trigonal ordered Sb₀.₅As₁.₅Ga in P3m1, #156 by DFT-r2SCAN (remark: without LO-TO splitting) => highest phonon wavenumber at q = 0 (without LO–TO splitting) 277 1/cm
1T-tin(IV) selenide, under biaxial strain of -1% in the (0001) plane by DFT (LDA) (remark: without LO-TO splitting) => highest phonon wavenumber at q = 0 (without LO–TO splitting) 250 1/cm
Cs4TiGeCl12 in R-3m by SevenNet-0 (machine-learned potential) (remark: without LO-TO splitting) => highest phonon wavenumber at q = 0 (without LO–TO splitting) 329 1/cm
tetragonal Ag₂AlCu in P4/mmm, #123 by MACE-MPA-0 (machine-learned potential) (remark: without LO-TO splitting) => highest phonon wavenumber at q = 0 (without LO–TO splitting) 232 1/cm